First-principles data

A Nb_{W} center (site 2 of 4) in monoclinic W₂SeTe₃ in No. 6 (doped with 6.25% niobium) was studied in PBE+D3(BJ), where its D(E) averaged from about 0.4 eV below to about 0.4 eV above EF equals 0.304 states/eV per atom.
The (001) surface of GaBi in P4/nmm (18.8 Å film) was studied in PBE (remark: doubtful: it includes the strain energy of another functional's geometry), where its surface formation energy equals 0.1 J m⁻².
A neutral Liᵢ center in monoclinic NbS₂Cl₂ in No. 12 (periodic cell with 30 atoms) was studied in HSE06 (remark: doubtful: the step to a band edge, which was taken from another method's bands, may not hold here), where its computed gap between the highest occupied and lowest unoccupied levels equals 0.000 eV.
The (100) face of tetragonal GaNO₄ in No. 82 (film 9.1 angstroms in thickness) was studied in HSE06@PBE, where its computed smallest valence-to-conduction band gap at the same k-point equals 5.292 eV.
Within PBEsol, the (001) face of cubic manganese disulfide (MnS₂) in No. 227 (film 4.7 angstroms in thickness) is found to have a net spin moment of 0.6 Bohr magnetons per atom.
Within PBE+D3(BJ), a 2D sheet of rhombohedral yttrium monochloride (YCl) in No. 166 (1-layer slab) is found to have a work function of 4.8 eV.
Within PET-OMAD-S (machine-learned potential), the (0001) face of hexagonal Pt₂Sn₃ in No. 194 (film 19.5 angstroms in thickness) is found to have a surface formation energy of 0.8 J m⁻².
A neutral V_{Mg} center in calcite-type magnesium carbonate (40-atom supercell, elemental reference states) was studied in PW91, where its formation enthalpy equals 9.2 eV.
Within LDA, PbSb2Te4 in R-3m (remark: doubtful: the gap is so narrow that the bands may be crossed or inverted) is found to have a computed energy band gap of 0.1 eV.
Within rVV10, a neutral Te vacancy (site 1 of 3) in Mo4S2Se3Te3 in P3m1 (36-atom cell, from the pure elements) is found to have a formation enthalpy of 1.7 eV.
Within r²SCAN, a Mg_{In} center (next to 4 Sb) in monoclinic In₂Ga₄PSb₅ in No. 6 (1 of 4 replaced) is found to have a D(E) averaged from about 0.4 eV below to about 0.4 eV above EF of 0.150 states/eV per atom.
A neutral V_{Sb} center (next to 1 Al and 3 In) in trigonal InAlSb₂ in No. 156 (periodic cell with 36 atoms) was studied in r²SCAN, where its avg. 1NN radial relaxation around the defect (+ outward, − inward) equals -0.283 Å and its largest displacement magnitude among host-lattice atoms equals 0.597 Å.
Within PBE, a Cl_{S} center (next to 4 Zn) in trigonal MgZnSSe in No. 156 (1 of 12 replaced) is found to have a substitution energy E_sub of 1.1 eV.
A 2D sheet of monoclinic MoSSe in No. 8 (1-layer slab) was studied in rev-vdW-DF2, where its IP equals 5.8 eV.
Measurements on BN (cubic, F-43m) find an electron affinity of -0.3 eV. A 2D sheet of orthorhombic boron nitride (BN) in No. 42 (5-layer) was studied in LDA, where its conduction band minimum below the vacuum level equals 2.0 eV.
A neutral V_{S} center in a sheet of Al₂SeS (periodic cell with 36 atoms) was studied in HSE06, where its computed largest gap near EF equals 1.891 eV and its computed gap between the highest occupied and lowest unoccupied levels equals 1.891 eV.